compound, system, theory, remark, result
low-density a-InGaZnO4 model with ρ = 5.24 g·cm⁻³, "Zn atom (neighbours O at 1.94, 2.06 and 2.17 Å; H at 1.61 Å; nearest metal Zn at 2.89 Å; 1.61 Å from the defect) at an O vacancy holding two H (charge 0; as two H on metals; the missing O was bonded to 2 Ga and 2 Zn; nearest metals Ga at 1.8 Å, Zn at 2.1 Å, Ga at 2.7 Å, Zn at 2.7 Å and Zn at 3.6 Å)", LAK ΔSCF on r2SCAN geometries, not checked against measurements; a learned potential made the glass; includes a lasting rearrangement of the glass, Zn 2p core-level binding energy shift relative to the Zn average in the defect-free film -0.27 eV
zincite (OZn), "point defect Sn_Zn, charge +2, atom: Zn with 4 O at 1.93 to 2.09 Å, 3.3 Å from the defect", r2SCAN ΔSCF, "such values missed their lab check, which had only other elements", "Zn 2p XPS chemical shift relative to the defect-free host 1.01 eV; initial-state component of the zinc 2p XPS chemical shift, referenced to the defect-free host 1.04 eV; final-state contribution to the Zn 2p core-level shift relative to the perfect crystal -0.03 eV"
amorphous 2:1:1 indium-gallium-zinc oxide, metal atom (of those within 4 Å) whose 1s level changes most at interstitial H (charge +1), HSE06 ΔSCF on r2SCAN geometries, "not checked against measurements; a learned potential made the glass; without the cell's charged background, about 0.2 eV higher per unit of positive charge; some sites aren't minima in HSE06; some sites include a lasting rearrangement of the glass", Zn 2p ⟨ΔEb⟩ over 6 Zn sites (zero at the mean Zn binding energy of the film without defects) 0.30 eV; lower end of the range of Zn 2p binding-energy shifts ΔEb at 6 Zn sites (zero at the Zn mean of the film without defects) 0.11 eV; Zn 2p core-level binding energy shift relative to the Zn average in the defect-free film (maximum over 6 sites where the atom is Zn) 0.72 eV
"gallium zinc oxide (amorphous, 1 Ga per 1 Zn)", "Zn atom (with a share of the trapped electrons; neighbours O at 2.01, 2.20 and 2.27 Å; nearest metal Zn at 2.49 Å; 2.59 Å from the defect) at interstitial H (charge -1; as a hydroxyl; nearest metals Zn at 2.5 Å, Ga at 2.6 Å, Zn at 2.6 Å, Zn at 2.6 Å and Zn at 2.6 Å)", LAK ΔSCF on r2SCAN geometries, "not checked against measurements; a learned potential made the glass; it may ionize in a larger cell; metals trap two of the electrons, and in HSE06 such forms are almost never as stable as charge +1; includes a lasting rearrangement of the glass; without the cell's charged background, about 0.2 eV higher per unit of positive charge", Zn 2p core-level binding energy shift relative to the Zn average in the defect-free film -0.36 eV
amorphous 2:1:2 indium-gallium-zinc oxide, metal with a share of the trapped electrons at interstitial H (charge -1; with two electrons trapped on metals), r2SCAN ΔSCF, "not checked against measurements; a learned potential made the glass; without the cell's charged background, about 0.2 eV higher per unit of positive charge; some sites may ionize in a larger cell; most sites include a lasting rearrangement of the glass; most sites are probably less stable than at charge +1", Zn 2p ⟨ΔEb⟩ over 9 Zn sites (zero at the mean Zn binding energy of the film without defects) -0.07 eV; lower end of the range of Zn 2p binding-energy shifts ΔEb at 9 Zn sites (zero at the Zn mean of the film without defects) -0.74 eV; Zn 2p core-level binding energy shift relative to the Zn average in the defect-free film (maximum over 9 sites where the atom is Zn) 0.27 eV
amorphous 1:1:2 indium-gallium-zinc oxide, "Zn atom (with a share of the trapped electrons; neighbours O at 1.91, 1.98 and 2.08 Å; nearest metal Zn at 2.61 Å; 4.59 Å from the defect) at interstitial H (charge -1; as a hydroxyl; nearest metals In at 2.5 Å, In at 2.6 Å, Zn at 2.6 Å, Zn at 2.8 Å and In at 2.9 Å)", LAK ΔSCF on r2SCAN geometries, "not checked against measurements; a learned potential made the glass; metals trap two of the electrons, and in HSE06 such forms are almost never as stable as charge +1; without the cell's charged background, about 0.2 eV higher per unit of positive charge", Zn 2p core-level binding energy shift relative to the Zn average in the defect-free film -0.30 eV
amorphous In-Zn oxide (In:Zn = 1:1), "Zn atom (neighbours O at 1.90, 1.94 and 2.00 Å; H at 1.69 Å; nearest metal Zn at 2.88 Å; 1.69 Å from the defect) at an O vacancy holding one H (charge +1; as H on metal; the missing O was bonded to 3 In and 1 Zn; nearest metals Zn at 1.9 Å, In at 2.2 Å, In at 2.6 Å, In at 2.7 Å and Zn at 2.7 Å)", HSE06 ΔSCF on r2SCAN geometries, "not checked against measurements; a learned potential made the glass; without the cell's charged background, about 0.2 eV higher per unit of positive charge", Zn 2p core-level binding energy shift relative to the Zn average in the defect-free film 0.28 eV
amorphous HfO2 on amorphous InGaZnO4, Zn atom (bonded to 5 O at 1.92 to 2.23 Å; 0.3 Å into the amorphous InGaZnO4 from the interface) in a stack, HSE06 ΔSCF, atoms' shifts narrowly missed their lab check; one small model of the interface, Zn 2p XPS peak shift towards higher binding energy from the average position inside the amorphous InGaZnO4 -0.41 eV